First-principles data

Q: What does r2SCAN give for scandium diffusion along the CSL heterointerface of Ru(0001) and Ti-terminated TiN(111) (matched at 16:13 surface cells, rotated by 13.9°, TiN strained by 0.3% and 0.3%) (remark: this method missed its lab check; an idealized interface)?
A: The substitutional scandium energy relative to the most stable scandium state there is 0.00 eV and the energy of substitutional Sc paired with an Ru-site vacancy, relative to the lowest-energy Sc state there is 1.39 eV.

Q: What does PBEsol give for a single Fe adatom on Rh(110)?
A: The adatom–Rh bond length (shortest) at the lowest-barrier diffusion transition state is 2.31 Å, the elevation above the unadsorbed surface's outermost atom at the activated state of the easiest hop is 1.05 Å, the Bader charge at the saddle point of the lowest-barrier hop is 0.49 e and the absolute value of the Hirshfeld-projected spin moment on the adatom, easiest-hop TS is 3.30 μ_B.

Q: What does RPBE on r2SCAN geometries give for P_W in a-WSi2 (mean over sites) (remark: not checked against measurements; a learned potential made the glass)?
A: The substitutional formation energy referenced to bulk P and bulk W is 1.31 eV.

Task: estimate the RPBE ΔSCF on r2SCAN+rVV10 geometries result for an F atom (bonded to Si, and to Mo of the surface) of intact adsorbed SiMe3F on bare Mo(110) (coverage 0.89 per nm²) (remark: its lab check passed, but had no case like this; at best metastable, as a reacted form is lower).
Answer: F 1s core-level binding energy (CLBE, Fermi-level reference, aligned to one measured peak) 686.45 eV

Task: estimate the rev-vdW-DF2 result for the reaction SiH3N(CH3)2* → SiH2N(CH3)2* + H* on Si-terminated TaSi2(10-12) precovered with 15.7 F per nm² (1.53 nm² cell) (remark: this method missed its lab check on clean surfaces' barriers; the surface itself rearranges; the layer rearranges into a lower form than its reference; it may split as it lands; the layer has a lower arrangement that the search missed; the barrier may be too high, as the path starts above the reactants' lowest state; counts from the reactant's rearranged layer; the top may be too high, as its layer is in a higher form than the reactant's; the search may have missed a lower arrangement of the layer; may include a further rebuilding of the surface).
Answer: activation energy from the adsorbed reactant 0.87 eV

Task: estimate the r2SCAN+rVV10 result for the reaction PH2* → PH* + H* (decomposition of an adsorbed fragment; the group's H moves to a surface Ge atom that is two bonds from its site, and its P atom bonds to a surface Ge atom that is two bonds from its site) at the two atoms of one dimer (Ge-PH2 and Ge-H) on otherwise clean Ge (001)-2×1 surface with +1.5% in-plane lattice strain (2.64 nm² cell) (remark: not checked against measurements; a state with two lone dangling bonds may have a lower, spin-polarized form).
Answer: energy change of the reaction 0.38 eV

Task: estimate the r2SCAN ΔSCF on r2SCAN+rVV10 geometries result for a C atom (bonded to 3 H and C) of intact adsorbed HNEtMe on (111) surface of iridium with 25% of its fcc hollows occupied by oxygen in a 2×2 superstructure (coverage 0.98 per nm²) (remark: not checked against measurements).
Answer: initial-state part of the C 1s shift (relative to C bonded to 3 H and C in gaseous HNEtMe, after adding the adsorbate-free surface's work function) 1.69 eV

Q: What does HSE06 on r2SCAN geometries give for an O atom (bonded to 3 Ga; 2.74 Å from the defect) at an O vacancy holding one H (charge +1; as H on metal; the missing O was bonded to 3 Ga; nearest metals Ga at 1.7 Å, Ga at 1.9 Å, Ga at 2.8 Å, Ga at 2.9 Å and Ga at 3.2 Å) in Ga2O3 with an amorphous structure (remark: such values missed their lab check; a learned potential made the glass)?
A: The C_Q(¹⁷O) is 7.30 MHz.